Computed values

compound & space group & theory & result & experiment \\
\hline
NbW5 & P-3m1 & DFT-PBEsol & elastic stiffness c33 471.1 GPa; elastic stiffness c44 153.6 GPa; direction-averaged ω$_{p}$ 7.498 eV; free-carrier plasma energy in the ab plane 7.523 eV; Drude plasma frequency for light polarized along c 7.448 eV; direction-averaged ρλ 8.550 10⁻¹⁶ Ω m² & - \\
CsKHfF$_{6}$ & P312 & DFT-PBEsol & elastic stiffness c33 14.73 GPa; elastic stiffness c44 7.68 GPa; Poisson's ratio (Voigt–Reuss–Hill average) 0.316; polycrystalline longitudinal elastic wave velocity v$_{l}$ 2.600 km s⁻¹; aggregate shear-wave velocity V$_{S}$ 1.349 km s⁻¹; Debye temperature from elastic constants 158.4 K & - \\
MgBeGe$_{2}$As$_{4}$ & I$\bar{4}$ & DFT (r2SCAN) & elastic stiffness c33 106.8 GPa; elastic stiffness c44 50.84 GPa; max. Γ phonon freq. (computed cell) 474.9 1/cm; Poisson's ratio (Voigt–Reuss–Hill average) 0.254; polycrystalline longitudinal elastic wave velocity v$_{l}$ 5.168 km s⁻¹; aggregate shear-wave velocity V$_{S}$ 2.970 km s⁻¹ & - \\
K2Li2SSe & P4mm & DFT-PBEsol & elastic stiffness c33 42.79 GPa; elastic stiffness c44 15.05 GPa; Poisson's ratio (Voigt–Reuss–Hill average) 0.240; polycrystalline longitudinal elastic wave velocity v$_{l}$ 4.535 km s⁻¹; aggregate shear-wave velocity V$_{S}$ 2.652 km s⁻¹; Debye temperature from elastic constants 311.0 K & - \\
Ta$_{3}$Cu$_{2}$ & I4/mmm & DFT-PBEsol & elastic stiffness c33 304.1 GPa; elastic stiffness c44 81.65 GPa; Poisson's ratio (Voigt–Reuss–Hill average) 0.337; polycrystalline longitudinal elastic wave velocity v$_{l}$ 4.498 km s⁻¹; aggregate shear-wave velocity V$_{S}$ 2.230 km s⁻¹; Debye temperature from elastic constants 300.1 K & - \\
Ti$_{3}$WCu$_{2}$ & P4/mmm & DFT-PBEsol & elastic stiffness c33 175.1 GPa; elastic stiffness c44 71.74 GPa; direction-averaged ω$_{p}$ 4.184 eV; free-carrier plasma energy in the ab plane 4.441 eV; Drude plasma frequency for light polarized along c 3.615 eV; direction-averaged ρλ 8.756 10⁻¹⁶ Ω m² & - \\
LaCu$_{2}$GeSi & I4mm & DFT-PBEsol & elastic stiffness c33 171.1 GPa; elastic stiffness c44 80.64 GPa; direction-averaged ω$_{p}$ 4.912 eV; free-carrier plasma energy in the ab plane 4.864 eV; Drude plasma frequency for light polarized along c 5.008 eV; direction-averaged ρλ 15.35 10⁻¹⁶ Ω m² & - \\
Zr$_{4}$TiGa & P4/mmm & hybrid DFT (HSE06) & elastic stiffness c33 140.6 GPa; elastic stiffness c44 60.39 GPa; Poisson's ratio (Voigt–Reuss–Hill average) 0.308; polycrystalline longitudinal elastic wave velocity v$_{l}$ 5.062 km s⁻¹; aggregate shear-wave velocity V$_{S}$ 2.664 km s⁻¹; Debye temperature from elastic constants 322.0 K & - \\
H$_{2}$As$_{2}$ZrO$_{6}$ & P$\bar{3}$ & DFT (LDA) & elastic stiffness c33 37.09 GPa; elastic stiffness c44 35.15 GPa; max. Γ phonon freq. (computed cell) 2204 1/cm; Poisson's ratio (Voigt–Reuss–Hill average) 0.176 & - \\
Ti$_{3}$TaZn$_{2}$ & P$\bar{3}$m1 & DFT-PBEsol & elastic stiffness c33 249.8 GPa; elastic stiffness c44 52.60 GPa; direction-averaged ω$_{p}$ 3.139 eV; free-carrier plasma energy in the ab plane 3.037 eV; Drude plasma frequency for light polarized along c 3.335 eV; direction-averaged ρλ 11.55 10⁻¹⁶ Ω m² & - \\
Ti$_{6}$CSb$_{2}$ & P$\bar{6}$2m & DFT-PBEsol & elastic stiffness c33 204.5 GPa; elastic stiffness c44 94.87 GPa; Poisson's ratio (Voigt–Reuss–Hill average) 0.274; polycrystalline longitudinal elastic wave velocity v$_{l}$ 6.210 km s⁻¹; aggregate shear-wave velocity V$_{S}$ 3.463 km s⁻¹; Debye temperature from elastic constants 458.1 K & - \\
PbAg$_{2}$Se$_{2}$ & P$\bar{3}$m1 & vdW-DF2 & elastic stiffness c33 63.45 GPa; elastic stiffness c44 12.09 GPa; Poisson's ratio (Voigt–Reuss–Hill average) 0.361; polycrystalline longitudinal elastic wave velocity v$_{l}$ 2.912 km s⁻¹; aggregate shear-wave velocity V$_{S}$ 1.356 km s⁻¹; Debye temperature from elastic constants 149.6 K & - \\
W$_{2}$Mo$_{4}$C$_{5}$Si & P3m1 & DFT-PBEsol & elastic stiffness c33 712.7 GPa; elastic stiffness c44 256.9 GPa; Poisson's ratio (Voigt–Reuss–Hill average) 0.242; polycrystalline longitudinal elastic wave velocity v$_{l}$ 7.672 km s⁻¹; aggregate shear-wave velocity V$_{S}$ 4.473 km s⁻¹; Debye temperature from elastic constants 666.3 K & - \\
Ba$_{2}$AgCuAl$_{6}$ & R$\bar{3}$m & DFT-PBEsol & elastic stiffness c33 100.7 GPa; elastic stiffness c44 24.82 GPa; Poisson's ratio (Voigt–Reuss–Hill average) 0.276; polycrystalline longitudinal elastic wave velocity v$_{l}$ 4.675 km s⁻¹; aggregate shear-wave velocity V$_{S}$ 2.600 km s⁻¹; Debye temperature from elastic constants 303.2 K & - \\
PoAlGaTe$_{4}$ & I$\bar{4}$ & DFT-PBEsol & elastic stiffness c33 64.52 GPa; elastic stiffness c44 17.57 GPa; Poisson's ratio (Voigt–Reuss–Hill average) 0.163; polycrystalline longitudinal elastic wave velocity v$_{l}$ 2.740 km s⁻¹; aggregate shear-wave velocity V$_{S}$ 1.739 km s⁻¹; Debye temperature from elastic constants 181.2 K & - \\
Pb2HgSnTe4 & P4mm & DFT (LDA) & elastic stiffness c33 113.0 GPa; elastic stiffness c44 10.06 GPa; Poisson's ratio (Voigt–Reuss–Hill average) 0.311; polycrystalline longitudinal elastic wave velocity v$_{l}$ 3.058 km s⁻¹; aggregate shear-wave velocity V$_{S}$ 1.601 km s⁻¹; Debye temperature from elastic constants 171.1 K & - \\
Mg2HgZnS4 & I-42m & DFT-PBEsol & elastic stiffness c33 75.62 GPa; elastic stiffness c44 28.81 GPa; Poisson's ratio (Voigt–Reuss–Hill average) 0.353; polycrystalline longitudinal elastic wave velocity v$_{l}$ 4.672 km s⁻¹; aggregate shear-wave velocity V$_{S}$ 2.228 km s⁻¹; Debye temperature from elastic constants 265.2 K & - \\
Co$_{3}$TlAl$_{2}$ & P4/mmm & DFT-PBEsol & elastic stiffness c33 242.7 GPa; elastic stiffness c44 86.93 GPa; Poisson's ratio (Voigt–Reuss–Hill average) 0.285; polycrystalline longitudinal elastic wave velocity v$_{l}$ 5.450 km s⁻¹; aggregate shear-wave velocity V$_{S}$ 2.991 km s⁻¹; Debye temperature from elastic constants 425.4 K & - \\
Na2LiGaI4 & I4/mmm & DFT (LDA) & elastic stiffness c33 52.47 GPa; elastic stiffness c44 7.69 GPa; max. Γ phonon freq. (computed cell) 215.2 1/cm; Poisson's ratio (Voigt–Reuss–Hill average) 0.282; polycrystalline longitudinal elastic wave velocity v$_{l}$ 2.953 km s⁻¹; aggregate shear-wave velocity V$_{S}$ 1.627 km s⁻¹ & - \\
Ti$_{4}$GaSnN$_{2}$ & P$\bar{6}$m2 & DFT-PBEsol & elastic stiffness c33 290.8 GPa; elastic stiffness c44 115.4 GPa; Poisson's ratio (Voigt–Reuss–Hill average) 0.252; polycrystalline longitudinal elastic wave velocity v$_{l}$ 6.837 km s⁻¹; aggregate shear-wave velocity V$_{S}$ 3.936 km s⁻¹; Debye temperature from elastic constants 548.9 K & - \\
SnAs$_{2}$Te$_{4}$ & R$\bar{3}$m & optB88-vdW & elastic stiffness c33 38.61 GPa; elastic stiffness c44 28.13 GPa; Poisson's ratio (Voigt–Reuss–Hill average) 0.238 & - \\
TaMo$_{6}$ & R$\bar{3}$m & DFT-PBEsol & elastic stiffness c33 411.0 GPa; elastic stiffness c44 140.9 GPa; Poisson's ratio (Voigt–Reuss–Hill average) 0.302; polycrystalline longitudinal elastic wave velocity v$_{l}$ 6.161 km s⁻¹; aggregate shear-wave velocity V$_{S}$ 3.283 km s⁻¹; Debye temperature from elastic constants 437.0 K & - \\
V$_{2}$Co & I4/mcm & DFT-PBEsol & elastic stiffness c33 401.8 GPa; elastic stiffness c44 74.15 GPa; Poisson's ratio (Voigt–Reuss–Hill average) 0.357; polycrystalline longitudinal elastic wave velocity v$_{l}$ 6.624 km s⁻¹; aggregate shear-wave velocity V$_{S}$ 3.127 km s⁻¹; Debye temperature from elastic constants 455.0 K & - \\
In$_{2}$S$_{2}$Se & I4$_{1}$md & DFT-PBEsol & elastic stiffness c33 33.05 GPa; elastic stiffness c44 11.66 GPa; Poisson's ratio (Voigt–Reuss–Hill average) 0.250; polycrystalline longitudinal elastic wave velocity v$_{l}$ 2.797 km s⁻¹; aggregate shear-wave velocity V$_{S}$ 1.615 km s⁻¹; Debye temperature from elastic constants 170.9 K & - \\
RbMgH$_{2}$F & P4/mmm & CAM-B3LYP & elastic stiffness c33 107.4 GPa; elastic stiffness c44 47.11 GPa; Poisson's ratio (Voigt–Reuss–Hill average) 0.193; polycrystalline longitudinal elastic wave velocity v$_{l}$ 5.470 km s⁻¹; aggregate shear-wave velocity V$_{S}$ 3.374 km s⁻¹; Debye temperature from elastic constants 463.9 K & - \\
YAgS2 & P-421m & DFT-PBEsol & elastic stiffness c33 95.21 GPa; elastic stiffness c44 32.37 GPa; Poisson's ratio (Voigt–Reuss–Hill average) 0.299; polycrystalline longitudinal elastic wave velocity v$_{l}$ 4.716 km s⁻¹; aggregate shear-wave velocity V$_{S}$ 2.526 km s⁻¹; Debye temperature from elastic constants 304.4 K & - \\
Li$_{8}$SF$_{6}$ & R$\bar{3}$ & DFT-PBEsol & elastic stiffness c33 65.95 GPa; elastic stiffness c44 20.06 GPa; Poisson's ratio (Voigt–Reuss–Hill average) 0.294; polycrystalline longitudinal elastic wave velocity v$_{l}$ 5.996 km s⁻¹; aggregate shear-wave velocity V$_{S}$ 3.240 km s⁻¹; Debye temperature from elastic constants 490.9 K & - \\
PdPt$_{2}$As$_{2}$ & R$\bar{3}$m & DFT-PBEsol & elastic stiffness c33 276.1 GPa; elastic stiffness c44 37.39 GPa; Poisson's ratio (Voigt–Reuss–Hill average) 0.393; polycrystalline longitudinal elastic wave velocity v$_{l}$ 4.089 km s⁻¹; aggregate shear-wave velocity V$_{S}$ 1.716 km s⁻¹; Debye temperature from elastic constants 224.3 K & - \\
MgGeO$_{3}$ & R32 & DFT-PBEsol & elastic stiffness c33 353.4 GPa; elastic stiffness c44 101.4 GPa; Poisson's ratio (Voigt–Reuss–Hill average) 0.265; polycrystalline longitudinal elastic wave velocity v$_{l}$ 8.059 km s⁻¹; aggregate shear-wave velocity V$_{S}$ 4.554 km s⁻¹; Debye temperature from elastic constants 707.4 K & MgGeO3 (ilmenite structure, R-3): longitudinal speed of sound 7.97 km/s (polycrystal), transverse speed of sound 4.21 km/s (polycrystal) \\
ScAl$_{4}$N$_{5}$ & I$\bar{4}$m2 & DFT-PBEsol & elastic stiffness c33 262.2 GPa; elastic stiffness c44 89.78 GPa; Poisson's ratio (Voigt–Reuss–Hill average) 0.312; polycrystalline longitudinal elastic wave velocity v$_{l}$ 9.454 km s⁻¹; aggregate shear-wave velocity V$_{S}$ 4.941 km s⁻¹; Debye temperature from elastic constants 736.0 K & - \\
Mg$_{2}$SCl$_{2}$ & R$\bar{3}$m & DFT (LDA) & elastic stiffness c33 55.34 GPa; elastic stiffness c44 17.00 GPa; Poisson's ratio (Voigt–Reuss–Hill average) 0.251 & - \\
BaAl$_{2}$Te$_{4}$ & I422 & DFT (r2SCAN) & elastic stiffness c33 62.77 GPa; elastic stiffness c44 17.97 GPa; Poisson's ratio (Voigt–Reuss–Hill average) 0.241; polycrystalline longitudinal elastic wave velocity v$_{l}$ 3.112 km s⁻¹; aggregate shear-wave velocity V$_{S}$ 1.817 km s⁻¹; Debye temperature from elastic constants 181.6 K & - \\